{"formula": "Zr3GeSi", "sg": "C2/m", "case": "neutral Zr-site vacancy (V_{Zr}) (next to 2 Ge and 4 Si), supercell size: 30 atoms", "xc": "hybrid DFT (HSE06)", "electronic DOS in a window of about ±0.4 eV centered on the Fermi energy [states/eV per atom]": 0.572}
{"formula": "RbMgSb", "sg": "P4/nmm", "xc": "PET-OMAD-S (machine-learned potential)", "remark": "without LO-TO splitting", "highest Γ-point phonon frequency [1/cm]": 251}
{"formula": "Ca2Cu4ZnGe3", "sg": "P-4m2", "case": "Zn-site Ga (Ga_{Zn}), 1 of 4 replaced", "xc": "hybrid DFT (HSE06)", "electronic DOS in a window of about ±0.4 eV centered on the Fermi energy [states/eV per atom]": 0.325}
{"formula": "Sr3SiO", "sg": "Pnma", "case": "(001) surface, 7.0 Å film", "xc": "hybrid DFT (HSE06)", "specific surface energy [J m-2]": 0.56}
{"formula": "ordered Sn0.25Si0.25Ge0.5", "sg": "P1", "case": "neutral antisite Sn on the Si sublattice (Sn_{Si}) (site 4 of 4), 32-atom cell, μ_i = μ_i(pure element)", "xc": "PET-OMat-S (machine-learned potential)", "formation enthalpy [eV]": 0.06}
{"formula": "Co2Pt", "case": "film, in (110) orientation,, thickness ≈ 7 Å, indexed as {100} in the underlying cubic cell, Fe substituted for the outermost Co", "xc": "AM05", "magnetic moment [μ_B/atom]": 1.63}
{"formula": "Y4SiPTeSe", "sg": "P2/m", "xc": "PET-OMat-S (machine-learned potential)", "atomic volume [A^3/atom]": 25.4}
{"formula": "ScGeO", "case": "film, in (100) orientation,, thickness ≈ 7 Å, indices referred to the ordered cell", "xc": "HISS", "calculated bandgap [eV]": 0.00}
{"formula": "beta-TeI", "sg": "C2/m", "case": "sheet, 2 layers", "xc": "DFT (LDA)", "calculated lowest direct bandgap [eV]": 0.717, "measured": "bulk TeI (α, P-1): optical gap = 1.0 eV (powder, diffuse reflectance)"}
{"formula": "GeBiSbTe4", "case": "2D sheet", "xc": "DFT (LDA)", "E_vac − E_VBM [eV]": 5.27}
{"formula": "TlAuI6", "sg": "C2/m", "xc": "DFT (r2SCAN)", "directionally averaged hole effective mass (harmonic mean) [m₀]": 1.060}
{"formula": "InGa3N3As", "sg": "Cm", "xc": "DFT-PBEsol", "electronic DOS in a window of about ±0.2 eV centered on the Fermi energy [states/eV per atom]": 0.075, "Voigt–Reuss–Hill shear modulus [GPa]": 50.71, "E_VRH [GPa]": 133.4, "Hill-averaged Poisson ratio": 0.316, "hardness (Vickers, empirical estimate) [GPa]": 7.657, "polycrystalline longitudinal sound velocity [km/s]": 5.541}
{"formula": "Mg3BeC2", "sg": "Pn-3m", "xc": "DFT-PBEsol", "Γ-point frequency of the computational cell's topmost phonon branch [1/cm]": 578.0}
{"formula": "Ca2Mg3Ir", "sg": "P6_3/mmc", "case": "Ca-site La (La_{Ca}), 1 of 12 replaced", "xc": "vdW-DF", "remark": "doubtful: it includes the strain energy of another functional's geometry", "substitutional energy [eV]": 0.01}
{"formula": "ThSi2-type YSi2", "sg": "I41/amd", "xc": "HISS", "electronic DOS in a window of about ±0.4 eV centered on the Fermi energy [states/eV per atom]": 0.347}
{"formula": "HfPdNiAl", "sg": "P-3m1", "case": "neutral antisite Pd on the Hf sublattice (Pd_{Hf}), supercell size: 32 atoms", "xc": "DFT (LDA)", "electronic DOS in a window of about ±0.4 eV centered on the Fermi energy [states/eV per atom]": 0.563}